Simulation summary

With PBEsol, we obtain for ordered W0.5Mo0.5Se0.5S1.5 in P3m1 (remark: doubtful: it includes the strain energy of another functional's geometry) a formation energy per atom of -0.88 eV atom⁻¹.
With PET-OMAD-S (machine-learned potential), we obtain for TaNb2N3 in Cm a formation energy per atom of -1.36 eV atom⁻¹.